First-principles data

According to SevenNet-l3i5 (machine-learned potential), a N-on-O substitution (site 3 of 4) in ZrHf₃O₈ (space group P2/m) (1/16 substitution) has an energy of substitution of 5.35 eV. At the PBEsol+D3(BJ) level, an O-on-N substitution in w-boron nitride (space group P6₃mc) (1/18 substitution) (remark: doubtful: it includes the strain energy of another functional's geometry) shows an energy of substitution of 3.46 eV. According to PBE, a Cu-on-Co substitution in D019 MoCo₃ (1/18 substitution) has an energy of substitution of 0.71 eV. At the LDA level, Mg substituting for Cu in CaCuP (space group P63/mmc) (1 in 8) (remark: doubtful: it includes the strain energy of another functional's geometry) shows an energy of substitution of 1.19 eV. At the PET-OMAD-S (machine-learned potential) level, a Sn-on-Pb substitution in PdPb₂ (space group I4/mcm) (1/16 substitution) shows an energy of substitution of -0.32 eV. According to PBE+D3(BJ), an I-on-Te substitution (4-fold site) in NaAlTe₂ (space group Amm2) (1/18 substitution) has an energy of substitution of -0.24 eV. According to MACE-MPA-0 (machine-learned potential), a Bi-on-Se substitution in SnSSe (space group P3̄m1) (1/8 substitution) (remark: doubtful: it includes the strain energy of another functional's geometry) has an energy of substitution of 1.48 eV. According to PET-OMat-S (machine-learned potential), Al substituting for Sn in NaAgSn (space group P63/mmc) (1 in 12) has an energy of substitution of 0.55 eV. At the PBE level, a Sn-on-Ga substitution (6-fold site) in Ga₃Te₄ (space group I4₁/amd) (1/12 substitution) shows an energy of substitution of 0.14 eV. According to PET-OMAD-S (machine-learned potential), a Nb-on-Ti substitution in rutile titanium(IV) oxide (space group P4₂/mnm) (1/8 substitution) has an energy of substitution of 1.33 eV. At the PET-MAD-S 1.6+D3(BJ) (machine-learned potential) level, a Se-on-P substitution (site 4 of 5) in In₆P₅As (space group P1) (1/10 substitution) shows an energy of substitution of -0.42 eV. According to LDA, a Mg-on-Ni substitution (4-fold site) in Ni₃S₄ (trinickel tetrasulfide) (space group I4₁/amd) (1/12 substitution) (remark: doubtful: it includes the strain energy of another functional's geometry) has an energy of substitution of 0.01 eV. At the MACE-MPA-0 (machine-learned potential) level, Au substituting for Zn in Mg3ZnO4 (space group Cmmm) (1 in 4) shows an energy of substitution of 4.69 eV. According to MACE-MPA-0+D3(BJ) (machine-learned potential), W substituting for Mo in MoSTe (space group P63mc) (1 in 8) has an energy of substitution of 0.31 eV. According to MACE-MPA-0 (machine-learned potential), an In-on-Sn substitution (site 1 of 2) in a sheet of TaSn₃Se₈ (1/6 substitution) has an energy of substitution of -0.08 eV. According to PET-MAD-S 1.6 (machine-learned potential), a Sb-on-Sn substitution in ZrSnTe₄ (space group P3̄m1) (1/4 substitution) (remark: doubtful: it includes the strain energy of another functional's geometry) has an energy of substitution of 0.33 eV. According to r²SCAN, Ca substituting for Tl in ScTlS2 (space group P63/mmc) (1 in 8) has an energy of substitution of -1.94 eV. At the LDA level, a Fe-on-Mo substitution in TaMoS₂Se₂ (space group P6̄m2) (at a (0001) biaxial strain of -3% (ordered structure's axes), site fraction 1/4) (remark: doubtful: it includes the strain energy of another functional's geometry) shows an energy of substitution of 2.80 eV. According to SevenNet-0 (machine-learned potential), a Sn-on-In substitution (site 5 of 5) in In₅AlP₄As₂ (space group Cm) (1/15 substitution) has an energy of substitution of 0.35 eV. At the optB86b-vdW level, an Al-on-Rh substitution in RhO₂ (rhodium(IV) oxide) (space group P4₂/mnm) (1/8 substitution) (remark: doubtful: it includes the strain energy of another functional's geometry) shows an energy of substitution of -5.20 eV. At the PET-OMAD-S (machine-learned potential) level, a Ga-on-Tl substitution in Zr₃Tl (space group Pm3̄n) (1/8 substitution) shows an energy of substitution of -0.67 eV. According to optB86b-vdW, a Zn-on-Si substitution (site 2 of 2) in G-phase V₆Ni₁₆Si₇ (1/7 substitution) (remark: doubtful: it includes the strain energy of another functional's geometry) has an energy of substitution of 2.15 eV. According to PET-OMAD-S (machine-learned potential), a P-on-Se substitution (site 3 of 3) in NbWSe₃Te (space group P3m1) (-1% biaxial strain in the (0001) plane, 1/12 doping) (remark: doubtful: it includes the strain energy of another functional's geometry) has an energy of substitution of 0.86 eV. According to PET-OMAD-S (machine-learned potential), Sb substituting for Te (site 3 of 6) in Hg2ZnTe3 (space group P1) (1 in 12) has an energy of substitution of 0.92 eV. At the PET-OMAD-S (machine-learned potential) level, an In-on-Ga substitution (next to 4 Ga and 8 Ta) in Ta₂Ga₃ (space group P4/m) (1/18 substitution) shows an energy of substitution of 0.81 eV. According to r²SCAN, an Al-on-Pb substitution (next to 2 S and 4 Se) in Pb₂SSe (space group P4mm) (1/16 substitution) has an energy of substitution of 0.44 eV. According to PBEsol, a Sb-on-Te substitution (next to 1 Ti and 2 V) in a sheet of TiVTe₄ (1/24 substitution) has an energy of substitution of 0.92 eV. According to PBE, a S-on-N substitution (site 1 of 2) in beta-trisilicon tetranitride (space group P6₃/m) (1/16 substitution) (remark: doubtful) has an energy of substitution of 5.46 eV. At the PET-OMAD-S (machine-learned potential) level, a Pt-on-Cu substitution in LiBeIrCu (space group F4̄3m) (1/8 substitution) shows an energy of substitution of -1.02 eV. According to PBE, a Cl-on-O substitution (next to 4 Y) in LaYO₃ (lanthanum yttriate) (space group P3̄m1) (1/18 substitution) (remark: doubtful: it includes the strain energy of another functional's geometry) has an energy of substitution of 4.76 eV. According to PBEsol, a H-on-O substitution (site 3 of 3) in Nb₂O₅ (niobia) (space group Pbam) (1/20 substitution) has an energy of substitution of 4.45 eV. According to PBEsol, a Ge-on-Al substitution (site 4 of 4) in InAl₂Sb₃ (space group P1) (1/8 substitution) (remark: doubtful: it includes the strain energy of another functional's geometry) has an energy of substitution of 0.95 eV.